First-principles data

compound; space group; system; theory; remark; result
ZnCu; Pm3̄m, No. 221; [111] tensile deformation with full transverse and shear relaxation; DFT-PBEsol; "not checked against measurements; in r2SCAN an instability sets in before the peak"; engineering strain at the peak of the tensile stress–strain curve 17.5 %
SrF₂ (strontium fluoride); Fm3̄m, No. 225; fluorite lattice, pulled along [111], free to deform laterally and in shear; DFT-r2SCAN; not checked against measurements; engineering strain at the peak of the tensile stress–strain curve 15 %
TiB₂ (titanium diboride); P6/mmm, No. 191; AlB₂ prototype, [101̄0] tensile loading, all other stresses zero; RPBE; not checked against measurements; engineering strain at the peak of the tensile stress–strain curve 15 %
GaAs; F-43m; ordered alloy with C on 1 of 8 Ga sites, neutral Ga7CAs8 cell of symmetry F-43m, in tension along [111], other stresses relaxed; RPBE; "not checked against measurements; the structure may change to another form before the highest stress; earlier instabilities weren't tested"; "engineering strain at the peak of the tensile stress–strain curve 18.4 %; solute-induced relative change in the host's ideal strength in tension -27.7 %"
AlN (aluminum nitride); F4̄3m, No. 216; [111] tensile deformation with full transverse and shear relaxation; DFT-r2SCAN; not checked against measurements; engineering strain at the peak of the tensile stress–strain curve 15 %
Ti₅Si₃ (pentatitanium trisilicide); P6₃/mcm, No. 193; Mn₅Si₃ prototype, [0001] tensile loading, all other stresses zero; RPBE; "not checked against measurements; in r2SCAN an instability sets in before the peak"; engineering strain at the peak of the tensile stress–strain curve 22.5 %
CaO (calcium oxide); Fm3̄m, No. 225; [110] tensile deformation with full transverse and shear relaxation; DFT-PBEsol; "not checked against measurements; in r2SCAN an instability sets in before the peak"; engineering strain at the peak of the tensile stress–strain curve 30 %
ScN (scandium nitride); Fm3̄m, No. 225; [110] tensile deformation with full transverse and shear relaxation; DFT-r2SCAN; "not checked against measurements; in r2SCAN an instability sets in before the peak"; engineering strain at the peak of the tensile stress–strain curve 30 %
InN; P63mc; wurtzite structure, in tension along [0001], other stresses relaxed; RPBE; not checked against measurements; engineering strain at the peak of the tensile stress–strain curve 14.2 %
HfC (hafnium carbide); Fm3̄m, No. 225; [100] tensile deformation with full transverse and shear relaxation; RPBE; "not checked against measurements; in r2SCAN an instability sets in before the peak"; engineering strain at the peak of the tensile stress–strain curve 20 %
ZnTe (zinc telluride); F4̄3m, No. 216; [111] tensile deformation with full transverse and shear relaxation; DFT-r2SCAN; not checked against measurements; engineering strain at the peak of the tensile stress–strain curve 13.5 %
SiC (silicon carbide); P6₃mc, No. 186; 6H phase, stretched in the [21̄1̄0] direction, transverse and shear stresses relaxed; DFT-PBEsol; not checked against measurements; engineering strain at the peak of the tensile stress–strain curve 30 %